With PBE+D3(BJ), we obtain for monoclinic Sn4S6TeSe (Pm) an avg. distance from Se to its 3 NNs of 2.718 Å and an avg. distance from Te to its 3 NNs of 2.879 Å.
With PBE+D3(BJ), we obtain for monoclinic ordered SnS1.25Se0.75 (Pm) an avg. distance from Se to its 3 NNs of 2.701 Å.
With DFT (PBE), we obtain for Sn3Ge6Se4S2Te3 (Cm) an avg. distance from Se to its 3 NNs of 2.799 Å and an avg. distance from S to its 3 NNs of 2.641 Å.
With DFT (PBEsol), we obtain for monoclinic Sn4S5TeSe2 (Cm) an avg. distance from Se to its 3 NNs of 2.709 Å and an avg. distance from Te to its 3 NNs of 2.886 Å.
Calculations on orthorhombic HfTa3Se5O3 (Pmm2) with DFT (PBEsol) yield an avg. distance from Se to its 3 NNs of 2.572 Å.
With rev-vdW-DF2, we obtain for monoclinic Sn2Ge2Te3Se (Pm) an avg. distance from Se to its 3 NNs of 2.635 Å and an avg. distance from Te to its 3 NNs of 2.936 Å.
Calculations on Hf2Sn2S3Te4Se (Pm) with r²SCAN+D3(BJ) yield an avg. distance from Se to its 3 NNs of 2.696 Å and an avg. distance from Te to its 3 NNs of 2.918 Å.
Calculations on In3GaSe4 (Pm) with PBE+D3(BJ) yield an avg. distance from Se to its 3 NNs of 2.617 Å.
With DFT (PBEsol), we obtain for PbCd5Se2S3Te (Cm) an avg. distance from Se to its 3 NNs of 2.677 Å and an avg. distance from S to its 3 NNs of 2.556 Å.
With r2SCAN meta-GGA, we obtain for monoclinic Bi2Sb2SeSTe4 (Cm) an avg. distance from Se to its 3 NNs of 2.870 Å and an avg. distance from S to its 3 NNs of 2.969 Å.
With PBE+D3(BJ), we obtain for Hf2ZrS4Se2 (C2/m) an avg. distance from Se to its 3 NNs of 2.674 Å.
With rev-vdW-DF2, we obtain for monoclinic Sn2Ge6Se7S (Cm) an avg. distance from Se to its 3 NNs of 2.667 Å and an avg. distance from S to its 3 NNs of 2.476 Å.